We ran r²SCAN on Cs2Pd(SeO3)2 (C2/m) and found that its Bader volume averaged over Cs sites is 38.5 Å³, its Bader volume averaged over Pd sites is 21.5 Å³, its Bader volume averaged over Se sites is 17.4 Å³ and its Bader volume averaged over O sites is 16.7 Å³. We ran r²SCAN on BaCrNiAs2 (I-4m2) and found that its rigidity modulus is 40.1 GPa, its E is 99.9 GPa, its Poisson's ratio ν is 0.24, its calculated density is 6.26 g cm⁻³, its modulus of hydrostatic compression is 65.0 GPa and its universal elastic anisotropy (A_U) is 0.21. We ran r2SCAN+rVV10 shifted to the HSE06 gap on Rb2NaPaS4 (P2/m) and found that its refractive index at 589 nm at 52° to the c axis is 2.09, its refractive index at 589 nm for light polarized along b is 2.29 and its refractive index at 589 nm in a direction 35° from the a axis is 2.34. When BaCaAl4O8 (P-31m) is calculated with r²SCAN, the energy above the convex hull is 0.0 meV/atom, the atomization energy per atom is 6.28 eV per atom and the calculated density is 3.84 g cm⁻³.